Simulation summary

Within rev-vdW-DF2, the reaction Rh(EtCp)(chd)* → Rh(chd)* + (EtCp)* on Rh(111) precovered with 7.6 O per nm² (1.57 nm² cell, chd: 1,3-cyclohexadiene) (remark: the layer has a lower arrangement that the search missed; counts from the reactant's rearranged layer; the top may be too high, as its layer is in a higher form than the reactant's; the search may have missed a lower arrangement of the layer; DFT didn't follow the whole path) is found to have a Rh–C distance in the transition state, breaking bond of 2.16 Å, a ν_imag of the transition state (magnitude, slab frozen) of 47 cm^-1, a net adsorbate charge at the transition state from Bader analysis of 0.95 e and a ZPE correction to the forward barrier of -0.01 eV.